With BEEF-vdW, we obtain for Ta3Mo (001) (Imma, No. 74) (9.2 Å film) (remark: doubtful: it includes the strain energy of another functional's geometry) a surface energy of 2.63 J/m2.
Calculations on BeCu2Br4 (100) (I-42m, No. 121) (8.4 Å film) with PET-MAD-S 1.6 (machine-learned potential) yield a surface energy of 0.16 J/m2.
Calculations on Mg4PdAu2 (0001) (R-3m, No. 166) (14.6 Å film) with HSEsol (remark: doubtful: it includes the strain energy of another functional's geometry) yield a surface energy of 0.88 J/m2.
With r2SCAN, we obtain for Ba2YOsO6 (110) (Fm-3m, No. 225) (11.8 Å film) (remark: not the ground state) a surface energy of 1.55 J/m2.
With r2SCAN+D3(BJ)-ATM, we obtain for Sr3Al2SnGe (100) (Imm2, No. 44) (10.8 Å film) a surface energy of 1.01 J/m2.
With r2SCAN, we obtain for Sr3NiAg (110) (C2/m, No. 12) (12.0 Å film) a surface energy of 0.63 J/m2.
With EAM (force field), we obtain for Mg2NiCu (110) (Fm-3m, No. 225) (6.5 Å film) a surface energy of 0.81 J/m2.
With r2SCAN+rVV10, we obtain for FeBi2HfO6 (010) (P2_1/c, No. 14) (6.0 Å film) (remark: doubtful: it includes the strain energy of another functional's geometry) a surface energy of 0.90 J/m2.
Calculations on V4Mo3 (0001) (R-3m, No. 166) (6.2 Å film) with r2SCAN+SOC yield a surface energy of 3.33 J/m2.
Calculations on the (110) surface of Sc4AuGa3 (P4/mmm) (7.1 Å film) with HSE06 (remark: doubtful: it includes the strain energy of another functional's geometry) yield a surface energy of 1.22 J/m2.
Calculations on NbFeNiGa (100) (I-4m2, No. 119) (3.8 Å film) with HSE06 (remark: doubtful: it includes the strain energy of another functional's geometry) yield a surface energy of 2.34 J/m2.
Calculations on the (100) surface of MoPt2 (Immm) (5.5 Å film) with MEAM (force field) yield a surface energy of 2.54 J/m2.
Calculations on the (100) surface of GaAlNAs (Pmn21) (8.7 Å film) with r2SCAN yield a surface energy of 0.65 J/m2.
Calculations on SrZn2Al5 (010) (Immm, No. 71) (18.3 Å film) with HSE06 (remark: doubtful: it includes the strain energy of another functional's geometry) yield a surface energy of 0.87 J/m2.
With r2SCAN, we obtain for MgHg4SeTe4 (010) (Imm2, No. 44) (6.8 Å film) a surface energy of 0.23 J/m2.
Calculations on MgZrPd2 (110) (P4/mmm, No. 123) (6.8 Å film) with PET-OMAD-S (machine-learned potential) yield a surface energy of 1.31 J/m2.